Simulation summary

| Compound | System | Theory | Remark | Areal density of Zr(film)–O(electrode) contacts [per nm²] | d_min(Zr_film–O_electrode) [Å] | Average contact length d_avg from zirconium in the film to oxygen in the electrode [Å] | Areal density of Hf(film)–O(electrode) contacts [per nm²] | d_min(Hf_film–O_electrode) [Å] | Average contact length d_avg from hafnium in the film to oxygen in the electrode [Å] |
|---|---|---|---|---|---|---|---|---|---|
| short-circuited RuO2(100)/Hf0.5Zr0.5O2(001)/RuO2(100) capacitor with a polar Pca2_1 film and O-terminated electrodes | 8 cation planes thick, ordered alloy, rutile RuO2 strained to fit the film, abrupt single-domain model, polarization counted from cubic fluorite, with 1/2 O added for each outermost cation at its top interface, polarized away from the top interface, at the interface that the polarization points away from | r2SCAN+rVV10 | not checked against measurements; the film became distorted at an interface; the film reconstructed here | 3.8 | 2.12 | 2.43 | 2.5 | 2.17 | 2.24 |